{"compound": "YScPd4Sn2", "space_group": "R-3m", "method": "r²SCAN", "closest Sc–Pd contact distance [Å]": 2.69, "closest Pd–Sn contact distance [Å]": 2.79, "closest Y–Pd contact distance [Å]": 2.96}
{"compound": "hexagonal UNi2Al3", "space_group": "P6/mmm", "method": "r²SCAN", "E_form [eV atom⁻¹]": -0.5}
{"compound": "orthorhombic Sc2CoCuIn4", "space_group": "Amm2", "method": "r²SCAN", "remark": "metallic, and in good metals electrons carry most of the heat", "Pugh's ratio B/G": 2.21, "longitudinal wave velocity [km/s]": 4.33, "shear wave velocity [km/s]": 2.30, "mean sound velocity vm [km/s]": 2.57, "Debye temperature TD [K]": 286, "theoretical minimum κL [W m⁻¹ K⁻¹]": 0.69}
{"compound": "hexagonal Y2Sc6Zr", "space_group": "P-62m", "method": "r²SCAN", "N_4d(EF) of Y in states/(eV·Y atom)": 1.18, "N_3d(EF) of Sc in states/(eV·Sc atom)": 1.00, "N_4d(EF) of Zr in states/(eV·Zr atom)": 0.93}
{"compound": "tetragonal Tl5CoCl8", "space_group": "I-4m2", "method": "r2SCAN+U+rVV10", "electron density-of-states effective mass [m_e]": 11, "effective density of states for electrons at T = 300 K [per cm³]": 9.1e+20, "gap to the next-higher conduction band in the same spin channel [eV]": 0.16, "hole effective mass mp* [m_e]": 3.4, "valence-band density-of-states effective mass [m_e]": 7.7, "effective valence band density of states (300 K) [per cm³]": 5.3e+20}
{"compound": "MnPdCu2", "space_group": "P4/mmm", "method": "r²SCAN", "remark": "metallic, and in good metals electrons carry most of the heat", "Pugh's ratio B/G": 2.30, "longitudinal wave velocity [km/s]": 5.12, "shear wave velocity [km/s]": 2.69, "mean sound velocity vm [km/s]": 3.01, "Debye temperature TD [K]": 378, "theoretical minimum κL [W m⁻¹ K⁻¹]": 1.0}
{"compound": "Sr4GeSe5", "space_group": "I4", "method": "r2SCAN + SOC", "valence-band spin splitting [meV]": 87, "conduction band spin-splitting energy [meV]": 0.00}
{"compound": "monoclinic Ge3TeSe2", "space_group": "P21/m", "method": "r2SCAN+rVV10", "average atomic basin volume of germanium from Bader analysis [Å³]": 20.2, "average atomic basin volume of tellurium from Bader analysis [Å³]": 32.6, "average atomic basin volume of selenium from Bader analysis [Å³]": 27.8}
{"compound": "Ba2IrAu", "space_group": "P21/m", "method": "r²SCAN", "average atomic basin volume of barium from Bader analysis [Å³]": 30.3, "average atomic basin volume of iridium from Bader analysis [Å³]": 33.9, "average atomic basin volume of gold from Bader analysis [Å³]": 35.7}
{"compound": "hexagonal Sc2ZrB6", "space_group": "P6/mmm", "method": "r²SCAN", "perceptual lightness L*": 70, "a* value": -5, "CIE 1976 b* coordinate": -5, "CIELAB chroma": 7}
{"compound": "V3ZnN", "space_group": "Cmcm", "method": "r²SCAN", "d(log moment)/d(log volume)": 11.9, "bulk modulus [GPa]": 165}
{"compound": "orthorhombic CaMg2Sn3", "space_group": "Cmmm", "method": "r²SCAN", "absolute value of the nuclear quadrupole coupling constant of magnesium [MHz]": 0.794, "highest-frequency Mg NQR line [MHz]": 0.223}